Computed values

Crystal & Space group & Case & Functional & Remark & Result \\
\hline
TiPt2S3Se3 & P3m1 & -4.5% biaxial strain in the (0001) plane & r2SCAN+D3(BJ) & - & volume 19.9 A^3/atom \\
FeAu3 & Pmmn & - & r2SCAN & - & bulk modulus 152 GPa \\
divanadium carbide (V$_{2}$C) & R-3m & at the lattice parameters of Mo$_{2}$C & LDA & - & density of states N(E) averaged over approximately E$_{F}$ ± 0.2 eV 0.980 states/eV per atom; avg. Fermi velocity v$_{F}$ 2.027 10⁵ m/s \\
ThSeF$_{2}$ & Pmmn & - & SevenNet-0+D3(BJ) (machine-learned potential) & - & bulk modulus 100 GPa \\
SrYZn & P4/nmm & - & r2SCAN & doubtful & phonon-limited basal-plane resistivity at 300 K 97.96 μΩ·cm; phonon-limited resistivity along the c axis at 300 K 323.5 μΩ·cm; electron-phonon coupling strength λ 0.526; mean free path of electrons at 300 K 2.745 nm \\
RhGe2 & Fm-3m & - & r2SCAN & - & enthalpy of formation -0.28 eV per atom \\
Ta$_{4}$Cr & I4/m & - & HSEsol & - & volume 16.5 A^3/atom \\
hafnium germanate (HfGeO$_{4}$) & C222$_{1}$ & - & PBEsol & - & G$_{VRH}$ 18.36 GPa; Young's modulus E in the Hill approximation 51.10 GPa; Poisson's ratio ν$_{H}$ in the Hill approximation 0.392; longitudinal sound speed in the polycrystalline material 5.458 km/s; aggregate shear-wave velocity V$_{S}$ 2.299 km/s \\